| formula | space group | theory | calculated energy band gap [eV] |
|---|---|---|---|
| La8Te4SeS3 | R-3m | r2SCAN+rVV10 | 0.00 |
| BaGa2Cl8 | P2/c | HSE | 5.91 |
| CsSr2Cr2F11 | I4/mmm | HSE | 5.95 |
| FrAcO2 | P63/mmc | HSE | 3.70 |